Relaxed structures from a DFT study of the 180° domain wall on (010) in polar orthorhombic (Pca21) Hf0.944La0.028Ta0.028O2

They can include metastable forms and reference structures, such as a clean host or a free molecule. Learned potentials proposed many of the starting structures, and made any amorphous part.

The alloy with the wall at one place (Hf68La2O144Ta2), relaxed in r2SCAN+rVV10:
216
Lattice="5.0572 5.2418 0 -5.0572 5.2418 0 0.0318 -0.6136 45.6667" pbc="T T T"
O -1.245 6.926 0.024
O 1.246 8.956 0.144
O 1.262 3.683 0.173
Hf 2.556 5.2 1.128
Hf -2.425 5.26 1.132
Hf 0.189 2.327 1.282
Hf 0.261 7.558 1.309
O 4.418 5.67 1.777
O -0.571 5.621 2.108
O 1.909 6.86 2.313
O -3.261 6.819 2.365
O -2.984 4.183 2.751
O -0.791 8.28 2.798
O 1.896 4.295 2.874
O -0.561 3.017 3.013
La 0.101 10.298 3.787
Hf 0.104 4.922 3.894
Hf -2.429 2.633 3.979
Hf -2.454 7.872 3.977
O 1.358 6.301 4.937
O -1.128 6.459 4.879
O -1.234 1.355 5.106
O -3.606 6.432 5.086
O 1.34 3.751 5.325
O -1.144 3.919 5.301
O 1.434 8.903 5.38
O -1.234 9 5.426
Hf 0.12 2.354 6.327
Hf -2.403 5.263 6.308
Hf 2.63 5.262 6.305
Hf 0.095 7.55 6.271
O -0.605 0.557 7.342
O -0.622 5.814 7.325
O -3.16 7.005 7.402
O 1.876 6.98 7.378
O -0.605 3.2 8.03
O -3.103 4.404 8.04
O 1.936 4.401 8.035
O -0.554 8.405 8.048
Hf -2.406 2.645 8.983
Hf 2.677 2.648 8.985
Hf 0.142 4.95 8.985
Hf 0.144 10.178 8.969
O -1.152 1.28 10
O -3.674 6.292 10.044
O -1.147 6.517 10.02
O 1.383 6.292 10.097
O -3.624 3.659 10.42
O 1.424 3.659 10.381
O -1.102 3.921 10.376
O -1.107 9.152 10.383
Hf 0.119 2.311 11.304
Hf 0.102 7.572 11.329
Hf 2.667 5.217 11.361
Hf -2.395 5.253 11.355
O -0.662 0.625 12.386
O -0.669 5.895 12.435
O 1.806 1.709 12.451
O 1.861 6.999 12.548
O -0.713 3.247 12.962
O 1.883 4.41 13.024
O -0.635 8.499 12.969
O -3.109 4.405 13.066
Ta -2.294 2.659 13.952
Hf -4.932 4.98 14.022
Hf -2.313 7.835 13.976
Hf 0.141 4.997 14.08
O -1.241 1.393 14.979
O -1.212 6.535 15.124
O 1.278 3.366 15.198
O 1.349 8.578 15.165
O -1.223 3.987 15.265
O 3.87 4.015 15.286
O -3.853 6.042 15.425
O 1.252 6.032 15.456
Hf -0.029 2.369 16.48
Hf -2.626 4.808 16.548
Hf -0.006 7.61 16.471
Hf 2.409 4.728 16.572
O -1.805 8.164 17.433
O -1.8 2.969 17.455
O 0.733 4.066 17.539
O 0.759 9.33 17.499
O 3.43 5.674 18.005
O 0.857 1.47 18.081
O -1.673 5.631 18.083
O 0.838 6.694 18.088
Hf 2.567 7.331 19.132
Hf 0.064 -0.202 19.163
Hf 0.03 5.027 19.198
Hf -2.474 7.35 19.174
O 3.819 3.676 19.981
O 1.282 3.466 20.149
O -1.245 3.642 20.128
O 1.295 8.701 20.104
O -3.755 6.098 20.538
O 1.303 6.078 20.506
O 3.818 6.24 20.477
O -1.212 6.257 20.478
Hf -0.027 2.405 21.515
Hf -2.521 4.664 21.519
Hf 2.562 4.683 21.491
Hf 0.075 7.651 21.497
O -1.714 8.195 22.23
O -1.902 2.833 22.428
O 0.732 9.395 22.523
O 0.797 4.053 22.587
O 0.409 1.465 23.208
O -1.716 5.405 23.152
O 0.657 6.771 23.237
O 3.114 5.432 23.302
La -2.563 7.412 24.138
Hf 2.513 7.299 24.221
Hf -0.043 -0.231 24.261
Hf 0.002 5.021 24.266
O -1.319 3.594 25.184
O 1.241 8.692 25.221
O 1.146 3.583 25.381
O 3.828 3.738 25.405
O 1.256 6.139 25.634
O 3.732 6.283 25.628
O -3.905 6.03 25.696
O -1.224 6.134 25.747
Hf -0.06 2.402 26.606
Hf -2.559 4.686 26.573
Hf 2.47 4.733 26.633
Hf -0.03 7.65 26.609
O -1.858 2.938 27.609
O 3.191 2.933 27.65
O 0.672 4.146 27.699
O 0.698 9.369 27.662
O 0.623 1.54 28.346
O 0.648 6.778 28.34
O -1.919 5.534 28.365
O 3.181 5.56 28.351
Hf -0.064 -0.223 29.287
Hf -0.089 5.031 29.294
Hf -2.615 7.305 29.283
Hf 2.464 7.324 29.279
O 1.203 3.444 30.325
O -1.33 3.639 30.305
O 1.208 8.688 30.312
O 3.729 3.648 30.354
O 1.163 0.819 30.7
O -1.361 1.041 30.692
O 1.177 6.081 30.691
O -1.366 6.275 30.727
Hf -0.075 2.403 31.634
Hf -2.613 4.689 31.63
Hf 2.44 4.719 31.628
Hf -0.059 7.637 31.626
O 0.611 4.178 32.637
O 0.613 9.397 32.647
O 3.106 2.905 32.742
O -1.884 2.964 32.676
O 3.187 5.564 33.323
O 0.628 6.778 33.335
O 0.707 1.565 33.362
O -1.963 5.591 33.38
Hf -0.074 -0.229 34.327
Ta 2.453 2.061 34.329
Hf -0.092 5.021 34.306
Hf 2.444 7.301 34.326
O 1.216 3.379 35.254
O 3.686 3.612 35.255
O -1.332 3.661 35.315
O 1.177 8.673 35.299
O -1.377 6.329 35.623
O 1.214 0.828 35.66
O -1.338 1.008 35.682
O 1.166 6.029 35.677
Hf -0.08 2.386 36.682
Hf -2.612 4.669 36.683
Hf 2.456 4.677 36.68
Hf -0.072 7.634 36.687
O -1.898 2.917 37.645
O 3.17 2.927 37.637
O 0.638 4.141 37.621
O -4.428 4.151 37.633
O 0.661 1.511 38.327
O 3.177 5.548 38.331
O -1.856 5.562 38.306
O 0.658 6.759 38.335
Hf -0.063 -0.231 39.362
Hf 2.47 2.06 39.358
Hf -0.055 5.005 39.357
Hf 2.466 7.302 39.369
O 1.183 3.425 40.306
O -1.341 3.641 40.298
O 3.722 3.633 40.291
O 1.185 8.674 40.322
O 1.217 0.805 40.689
O -1.302 1.019 40.664
O 1.214 6.046 40.696
O -1.306 6.253 40.664
Hf -0.051 2.364 41.728
Hf -2.578 4.676 41.692
Hf 2.485 4.666 41.689
Hf -0.065 7.613 41.728
O 3.216 2.946 42.665
O -1.816 2.975 42.691
O -4.316 4.1 42.737
O 0.742 4.101 42.721
O -1.803 5.622 43.286
O 3.251 5.629 43.251
O 0.707 1.534 43.358
O 0.674 6.772 43.371
Hf -0.153 -0.274 44.341
Hf -0.141 4.96 44.31
Hf 2.49 2.059 44.426
Hf 2.47 7.336 44.403
O 3.65 3.652 45.234
O -1.35 3.666 45.309
O -3.691 5.704 45.532
O 1.353 5.676 45.529
O -1.217 1.149 45.561

The alloy with the wall at one place (Hf68La2O144Ta2), relaxed in r2SCAN+rVV10:
216
Lattice="5.0572 5.2418 0 -5.0572 5.2418 0 0.0318 -0.6136 45.6667" pbc="T T T"
O -1.302 6.889 0.043
O 1.21 3.628 0.204
O 1.197 8.902 0.175
Hf 2.492 5.145 1.149
Hf -2.486 5.203 1.151
Hf 0.136 2.269 1.307
Hf 0.206 7.502 1.331
O 4.358 5.609 1.788
O -0.629 5.557 2.123
O 1.85 6.797 2.334
O -3.32 6.754 2.385
O -3.045 4.122 2.773
O -0.853 8.212 2.822
O 1.833 4.233 2.897
O -0.625 2.95 3.038
La 0.03 10.233 3.806
Hf 0.034 4.855 3.914
Hf -2.498 2.571 4.004
Hf -2.522 7.808 4.003
O -1.201 6.389 4.9
O 1.285 6.234 4.956
O -3.679 6.365 5.105
O 3.75 6.526 5.128
O 1.266 3.684 5.348
O -1.217 3.848 5.324
O 1.359 8.837 5.402
O -1.307 8.931 5.45
Hf 0.046 2.283 6.349
Hf -2.479 5.192 6.332
Hf 2.554 5.192 6.329
Hf 0.021 7.478 6.295
O -0.689 5.732 7.34
O 4.381 5.722 7.362
O -3.227 6.937 7.416
O 1.809 6.915 7.389
O -0.686 3.117 8.059
O -3.18 4.332 8.069
O 1.856 4.33 8.062
O -0.638 8.324 8.077
Hf -2.495 2.567 9.012
Hf 2.581 2.573 9.015
Hf 0.048 4.862 9.011
Hf 0.053 10.095 8.995
O -1.239 1.189 10.027
O -3.766 6.227 10.046
O -1.237 6.422 10.026
O 1.295 6.23 10.087
O 1.321 3.6 10.41
O -1.199 3.813 10.417
O 1.33 8.841 10.443
O -1.204 9.05 10.422
Hf 0.035 2.227 11.351
Hf -2.485 5.181 11.354
Hf 2.579 5.157 11.36
Hf 0.018 7.483 11.35
O -0.657 5.72 12.368
O 4.396 5.703 12.362
O -3.216 6.912 12.397
O 1.901 6.969 12.466
O 1.819 4.309 13.048
O -0.761 3.065 13.083
O -3.152 4.281 13.103
O -0.685 8.335 13.059
Hf 0.013 4.854 14.049
Hf 0.03 10.086 14.032
Ta -2.51 2.568 14.057
Hf 2.553 2.566 14.053
O -1.28 1.242 14.979
O -3.791 6.204 15.032
O 1.307 6.255 14.981
O -1.24 6.428 15.02
O 1.31 8.775 15.347
O 1.27 3.618 15.404
O -1.279 3.793 15.385
O 3.827 3.831 15.407
Hf 0.017 2.235 16.408
Hf -2.517 5.194 16.411
Hf 2.529 5.181 16.404
Hf 0.001 7.466 16.413
O 1.851 1.717 17.341
O 4.351 5.714 17.337
O -0.698 5.7 17.353
O 1.812 6.922 17.371
O -3.292 4.279 18.021
O -0.738 3.096 18.061
O 1.811 4.311 18.064
O -0.732 8.313 18.079
Hf 2.491 2.544 19.11
Hf -2.561 2.567 19.081
Hf -0.012 4.852 19.093
Hf -0.054 10.08 19.073
O -3.828 6.214 19.894
O -1.301 1.163 20.022
O 1.24 6.246 20.05
O -1.283 6.394 20.067
O 1.205 3.626 20.396
O -1.305 3.808 20.407
O 3.748 3.787 20.446
O 1.23 8.881 20.433
Hf -0.079 2.233 21.397
Hf -2.583 5.173 21.414
Hf -0.009 7.478 21.438
Hf 2.498 5.182 21.455
O 1.698 1.679 22.14
O 1.8 6.991 22.397
O 4.252 5.778 22.494
O -0.844 5.852 22.579
O -0.734 3.122 23.075
O 1.706 4.398 23.066
O -0.508 8.462 23.072
O -3.169 4.492 23.222
Hf -2.473 2.449 24.135
La -2.437 7.484 24.087
Hf 0.024 4.837 24.181
Hf 0.024 10.128 24.179
O -1.263 1.174 25.269
O 1.297 6.127 25.336
O 1.166 3.469 25.426
O -1.309 3.768 25.376
O 1.247 8.645 25.377
O 3.836 3.883 25.483
O -3.891 6.042 25.613
O -1.188 6.196 25.66
Hf -0.086 2.353 26.582
Hf -2.592 4.778 26.627
Hf 2.378 4.81 26.573
Hf -0.07 7.653 26.626
O -1.826 2.964 27.642
O 3.222 2.965 27.677
O 0.706 4.142 27.702
O 0.739 9.363 27.725
O 3.252 5.623 28.229
O 0.678 1.523 28.306
O 0.721 6.723 28.252
O -1.865 5.585 28.359
Hf -0.085 -0.213 29.278
Hf -0.088 5.014 29.288
Hf -2.62 7.339 29.28
Hf 2.456 7.347 29.256
O 1.179 3.439 30.332
O -1.346 3.662 30.315
O 1.189 8.673 30.322
O 3.705 3.677 30.363
O 1.136 0.818 30.695
O -1.393 1.058 30.66
O 1.15 6.073 30.667
O -1.387 6.295 30.725
Hf -0.104 2.401 31.638
Hf -2.639 4.698 31.629
Hf 2.409 4.729 31.633
Hf -0.081 7.64 31.63
O 0.592 4.175 32.642
O 3.085 2.91 32.75
O -1.904 2.967 32.681
O 0.595 9.397 32.655
O 3.175 5.572 33.314
O 0.613 6.768 33.327
O 0.685 1.562 33.363
O -1.984 5.593 33.379
Hf -0.101 -0.234 34.332
Ta 2.425 2.061 34.33
Hf -0.123 5.015 34.31
Hf 2.417 7.301 34.329
O 1.183 3.371 35.26
O 3.654 3.611 35.261
O -1.364 3.657 35.321
O 1.144 8.664 35.306
O -1.408 6.326 35.624
O 1.183 0.82 35.665
O -1.371 1.003 35.684
O 1.134 6.021 35.678
Hf -0.115 2.377 36.69
Hf -2.649 4.659 36.69
Hf 2.419 4.668 36.685
Hf -0.108 7.625 36.695
O 3.133 2.916 37.644
O 0.603 4.13 37.629
O 0.595 9.381 37.641
O -1.935 2.905 37.653
O 0.622 1.496 38.334
O 3.14 5.537 38.337
O -1.893 5.551 38.312
O 0.62 6.744 38.341
Hf -0.106 -0.247 39.371
Hf 2.428 2.046 39.365
Hf -0.098 4.99 39.366
Hf 2.423 7.287 39.376
O 1.136 3.406 40.315
O -1.386 3.623 40.306
O 3.677 3.615 40.3
O 1.138 8.655 40.331
O 1.172 0.787 40.698
O -1.348 1 40.673
O 1.169 6.028 40.705
O -1.352 6.234 40.672
Hf -0.1 2.344 41.74
Hf 2.435 4.643 41.697
Hf -2.628 4.652 41.7
Hf -0.114 7.592 41.741
O 3.162 2.921 42.675
O -1.871 2.95 42.699
O -4.369 4.08 42.746
O 0.689 4.08 42.728
O -1.858 5.6 43.294
O 3.194 5.607 43.262
O 0.65 1.512 43.374
O 0.617 6.75 43.388
Hf -0.202 4.934 44.319
Hf -0.216 -0.301 44.35
Hf 2.435 2.024 44.441
Hf 2.418 7.303 44.417
O 3.589 3.619 45.239
O -1.41 3.636 45.308
O 1.297 5.627 45.543
O -3.746 5.654 45.544
O -1.269 1.117 45.578

The alloy with the wall at one place (Hf68La2O144Ta2), relaxed in r2SCAN+rVV10:
216
Lattice="5.0572 5.2418 0 -5.0572 5.2418 0 0.0318 -0.6136 45.6667" pbc="T T T"
O -1.295 6.874 0.04
O 1.228 3.614 0.205
O 1.216 8.888 0.178
Hf 2.503 5.134 1.141
Hf -2.478 5.191 1.143
Hf 0.143 2.258 1.298
Hf 0.213 7.489 1.323
O 4.367 5.598 1.787
O -0.62 5.544 2.12
O 1.859 6.788 2.33
O -3.312 6.744 2.381
O -3.031 4.118 2.778
O -0.843 8.197 2.821
O 1.844 4.226 2.898
O -0.615 2.934 3.036
La 0.035 10.22 3.8
Hf 0.038 4.841 3.907
Hf -2.493 2.559 3.996
Hf -2.517 7.795 3.993
O -1.2 6.374 4.898
O 1.286 6.222 4.954
O -3.678 6.353 5.103
O 3.751 6.511 5.125
O 1.271 3.67 5.346
O -1.212 3.835 5.324
O 1.363 8.823 5.401
O -1.302 8.918 5.449
Hf 0.047 2.27 6.342
Hf -2.479 5.178 6.325
Hf 2.554 5.178 6.322
Hf 0.021 7.464 6.287
O -0.692 5.72 7.339
O 4.378 5.71 7.361
O -3.231 6.92 7.416
O 1.806 6.899 7.388
O -0.688 3.102 8.058
O -3.182 4.319 8.069
O 1.854 4.316 8.061
O -0.64 8.308 8.077
Hf -2.499 2.554 9.005
Hf 2.578 2.56 9.009
Hf 0.043 4.848 9.005
Hf 0.049 10.08 8.988
O -1.247 1.174 10.027
O -3.775 6.213 10.046
O -1.246 6.407 10.026
O 1.286 6.215 10.088
O 1.317 3.584 10.41
O -1.203 3.8 10.417
O 1.326 8.825 10.443
O -1.208 9.037 10.421
Hf 0.027 2.212 11.346
Hf -2.493 5.166 11.349
Hf 0.01 7.469 11.345
Hf 2.571 5.141 11.355
O -0.669 5.707 12.369
O 4.384 5.69 12.364
O -3.228 6.896 12.398
O 1.889 6.953 12.468
O 1.807 4.296 13.049
O -0.774 3.049 13.085
O -3.163 4.267 13.104
O -0.696 8.319 13.059
Hf 2.54 2.553 14.049
Hf 0 4.838 14.046
Hf 0.016 10.07 14.028
Ta -2.523 2.555 14.053
O -1.298 1.225 14.981
O -3.808 6.191 15.034
O 1.29 6.241 14.983
O -1.258 6.413 15.02
O 1.297 8.762 15.349
O 1.258 3.603 15.407
O -1.291 3.778 15.388
O 3.814 3.816 15.409
Hf 0 2.218 16.403
Hf -2.532 5.18 16.405
Hf 2.513 5.166 16.401
Hf -0.016 7.451 16.409
O 1.834 1.702 17.341
O -0.71 5.682 17.35
O 4.337 5.697 17.335
O 1.797 6.909 17.368
O -3.306 4.271 18.025
O -0.756 3.078 18.064
O 1.795 4.3 18.072
O -0.751 8.297 18.082
Hf 2.464 2.531 19.109
Hf -2.585 2.555 19.075
Hf -0.041 4.825 19.089
Hf -0.078 10.059 19.072
O 1.195 0.969 19.896
O -1.331 1.135 20.006
O 1.207 6.236 20.037
O -1.313 6.365 20.046
O 1.18 3.613 20.407
O -1.328 3.775 20.421
O 1.204 8.873 20.424
O 3.727 3.749 20.466
Hf -0.11 2.199 21.4
Hf -2.603 5.169 21.4
Hf 2.474 5.183 21.433
Hf -0.018 7.447 21.423
O 1.679 1.659 22.144
O 1.848 7.007 22.341
O 4.28 5.701 22.437
O -0.851 5.808 22.519
O -0.708 3.077 23.137
O 1.677 4.428 23.07
O -0.46 8.379 23.126
O -3.168 4.422 23.212
La 2.529 2.403 24.061
Hf -2.565 2.542 24.127
Hf -0.051 4.822 24.177
Hf -0.008 10.079 24.164
O -1.296 1.161 25.144
O 1.272 6.231 25.115
O -3.877 6.079 25.357
O -1.186 6.258 25.388
O -1.337 3.735 25.506
O 1.254 8.762 25.527
O 1.151 3.661 25.635
O 3.838 3.845 25.596
Hf -0.061 2.191 26.512
Hf 2.464 5.124 26.495
Hf -0.017 7.48 26.547
Hf -2.558 5.069 26.6
O 1.528 1.52 27.73
O 4.061 5.849 27.706
O 1.554 6.738 27.663
O -1.046 5.88 27.875
O -0.848 3.187 28.094
O -3.378 4.173 28.187
O 1.78 4.2 28.197
O -0.783 8.394 28.187
Hf -2.441 2.407 29.14
Hf -0.002 -0.359 29.201
Hf 2.654 2.364 29.156
Hf 0.083 4.82 29.17
O -1.385 1.171 30.429
O 1.281 3.293 30.427
O -1.238 3.844 30.433
O 1.29 8.557 30.433
O 3.806 3.853 30.511
O 1.123 6.023 30.516
O 1.105 0.741 30.567
O -1.43 6.422 30.596
Hf -0.094 2.341 31.63
Hf -2.636 4.783 31.627
Hf 2.376 4.808 31.625
Hf -0.067 7.599 31.625
O -1.817 2.991 32.697
O -4.363 4.118 32.699
O 0.679 4.134 32.666
O 3.182 2.936 32.795
O 3.315 5.629 33.218
O 0.804 1.519 33.303
O -1.862 5.625 33.334
O 0.744 6.703 33.251
Hf -0.053 -0.251 34.316
Hf -0.077 4.991 34.293
Ta -2.578 7.318 34.315
Hf 2.47 7.32 34.298
O 1.22 3.345 35.262
O 3.694 3.638 35.279
O -1.324 3.67 35.33
O 1.184 8.634 35.312
O 1.217 0.796 35.649
O -1.367 6.337 35.605
O -1.34 1.017 35.652
O 1.169 6.002 35.654
Hf -0.082 2.363 36.683
Hf -2.617 4.654 36.685
Hf 2.45 4.67 36.679
Hf -0.072 7.615 36.69
O 3.173 2.913 37.647
O -4.418 4.124 37.647
O 0.644 4.116 37.63
O -1.893 2.9 37.656
O 0.662 1.482 38.326
O -1.852 5.547 38.303
O 3.186 5.536 38.325
O 0.663 6.727 38.331
Hf -0.075 -0.257 39.364
Hf 2.459 2.039 39.355
Hf -0.067 4.978 39.357
Hf 2.455 7.28 39.368
O 1.166 3.395 40.313
O -1.356 3.616 40.306
O 3.707 3.609 40.299
O 1.168 8.643 40.33
O 1.197 0.777 40.695
O -1.323 0.992 40.669
O 1.194 6.017 40.7
O -1.327 6.226 40.667
Hf -0.075 2.335 41.732
Hf -2.604 4.642 41.691
Hf 2.459 4.633 41.688
Hf -0.09 7.582 41.733
O -1.845 2.943 42.7
O 3.187 2.913 42.674
O -4.343 4.068 42.745
O 0.714 4.07 42.726
O -1.844 5.591 43.291
O 3.208 5.598 43.259
O 0.665 1.502 43.372
O 0.633 6.74 43.386
Hf -0.203 -0.313 44.339
Hf -0.189 4.92 44.309
Hf 2.45 2.014 44.433
Hf 2.433 7.293 44.409
O 3.607 3.607 45.238
O -1.392 3.622 45.31
O -3.739 5.641 45.541
O 1.304 5.614 45.539
O -1.263 1.101 45.576
